First-principles data

We ran PBEsol+D3(BJ) on BeZnSe<sub>2</sub> in I-42d (remark: doubtful: it includes the strain energy of another functional's geometry) and found that its enthalpy of formation is -0.67 eV/atom.
When Zn6TiO8 in Fm-3m (-0.75% uniaxial strain along [111]) is calculated with WC, the strain energy per atom is 0.294 meV atom⁻¹ and the stress along the uniaxial loading direction (positive for tension) is -1.248 GPa.
We ran DFT (r2SCAN) on Rh8CoNi in P2/m (remark: doubtful) and found that its frequency of the highest optical mode at Γ in the computed cell is 266.2 1/cm and its ΔH<sub>mix</sub> relative to Rh<sub>4</sub>Co (R-3m) and Rh<sub>4</sub>Ni (R-3m) is -4.415 meV atom⁻¹.
When Cu<sub>2</sub>CrAlO<sub>4</sub> in C2/m is calculated with DFT-PBEsol, the modulus of rigidity (Hill average) is 68.53 GPa, the Young's modulus E in the Hill approximation is 181.8 GPa, the frequency of the highest optical mode at Γ in the computed cell is 771.0 1/cm, the largest atomic spin magnetic moment is 2.373 μ_B, the VRH Poisson's ratio is 0.326 and the longitudinal sound velocity v<sub>l</sub> (polycrystalline) is 6.948 km s⁻¹.
We ran AM05 on Sc<sub>2</sub>MnRu<sub>2</sub>Sn in P-3m1 and found that its calculated bandgap is 0.00 eV.
When Mg<sub>2</sub>CdHgS<sub>2</sub>Se<sub>2</sub> in Pmm2 (biaxially strained by -1.5% in the (010) plane) is calculated with DFT-PBEsol (remark: doubtful), the static dielectric constant is 10.2.
When Ge<sub>2</sub>P<sub>3</sub>N in P2<sub>1</sub> is calculated with DFT (r2SCAN), the calculated bandgap is 0.00 eV.
When ScCu<sub>4</sub>Zn in F-43m is calculated with PET-OMat-S (machine-learned potential), the compression modulus is 111 GPa.
We ran HISS on Ta2AlC MAX phase in P63/mmc and found that its calculated bandgap is 0.00 eV. Measurements on it find a band gap of 0 eV (211 MAX phase, a metal, no gap).
When MnPt<sub>4</sub> in I4/m is calculated with mBEEF, the magnetic moment is 0.93 Bohr magnetons per atom.
When CrCuTe<sub>4</sub> in P2/m (biaxially strained by -1.5% in the (100) plane) is calculated with r2SCAN+rVV10, the average volume per atom is 25.6 A^3/atom.
We ran hybrid DFT (HSE06) on Cu2ZnSiS2Se2 in Fmm2 (at 6 GPa) and found that its calculated minimum direct energy gap is 2.252 eV.